Simulation summary

monoclinic LiSc2OsO6 [P21/c]
functional: SevenNet-0 (machine-learned potential)
volume: 11.0 Å³/atom

orthorhombic Sn2AsP [Amm2]
functional: PET-MAD-S 1.6 (machine-learned potential)
bulk modulus: 62 GPa

orthorhombic Nb7C2N5 [Immm], +1% biaxial strain in the (010) plane
functional: SCAN+rVV10
density of states within about 0.4 eV of the Fermi level: 0.411 states/eV per atom

tetragonal V2CoIrSi2 [P-4m2], +2% uniaxial strain along [110]
functional: LAK
calculated smallest direct gap: 0.731 eV